Computed values

We ran PBEsol on C$_{4}$H$_{3}$RuO$_{4}$P (space group Cc) and found that its computed band gap is 3.11 eV.

We ran HSE06 on CdLi$_{4}$N$_{2}$ (space group C2/m) (-1.2% biaxial strain in the (0001) plane) (remark: doubtful) and found that its average electron effective mass is 0.55 m₀.

When BiIn$_{2}$Pd$_{4}$Zr$_{4}$Sb (space group I-4) (+0.5% biaxial strain in the (001) plane) is calculated with r2SCAN, the total energy per atom referenced to zero strain is 0.624 meV atom⁻¹ and the mean in-plane stress σ$_{∥}$ (positive = tensile) is 0.926 GPa.

We ran r2SCAN on MnTaVGe (space group F-43m) (remark: doubtful: a missing or small moment may come from starting with too little spin, or none) and found that its crystallographic density D$_{x}$ is 10.73 g cm⁻³, its average nearest-neighbour interatomic distance is 2.623 Å, its lattice parameter a is 6.059 Å and its mean distance between the tantalum site and the 8 closest atoms is 2.623 Å.